DFT results

HSE06 predicts that In at the Hf position (InHf) in monoclinic HfO2 (space group No. 14) (charge 0, spin 1/2, about C1 symmetry, nucleus: Hf with 7 O at 2.07 to 2.18 Å, 2.07 Å from the atom with the most spin) (remark: a lower, rearranged state exists; the isotropic part lacks core polarization) has an A_iso(¹⁷⁷Hf) of -22.1 MHz and an axial part (A∥ − A_iso)/2 of the ¹⁷⁷Hf hyperfine tensor of 0.75 MHz.